Computed values

| crystal | case | method | remark | result |
|---|---|---|---|---|
| reaction Rh(EtCp)(chd)* + O* → Rh(cyclo[CH2CHCHCHCHCH])(EtCp)* + OH* on Rh(211) precovered with 7.9 O per nm² | 1.78 nm² cell, chd: 1,3-cyclohexadiene | r²SCAN+rVV10//rev-vdW-DF2 | the same calculation in rev-vdW-DF2 missed its lab check on clean surfaces' barriers; the layer rearranges into a higher form than its reference, and a lower one may exist; an adsorbate's ring lies on the surface, and has nearly left its metal; the surface itself rearranges; the barrier may be too low, as DFT didn't follow the whole path; the slab's lower magnetic state isn't used | ETS − EIS, with the reactants adsorbed separately as the initial state 0.57 eV |
| surface step HI* + F* → HF* + I* on an Ir(111) slab carrying 13.6 preadsorbed F atoms per nm² | lateral cell area: 1.03 nm² | RPBE//rev-vdW-DF2 | an adsorbed state may be short-lived; the path may rise further; only an estimate, as no saddle converged | ETS − EIS, with the reactants adsorbed separately as the initial state 0.01 eV |
| surface step HCl* + O* → OH* + Cl* on an Ru(0001) slab carrying 9.8 preadsorbed O atoms per nm² | lateral cell area: 1.02 nm² | optB88-vdW//rev-vdW-DF2 | the same calculation in rev-vdW-DF2 missed its lab check on clean surfaces' barriers | ETS − EIS, with the reactants adsorbed separately as the initial state 0.08 eV; ETS − E(separately adsorbed products) 0.73 eV |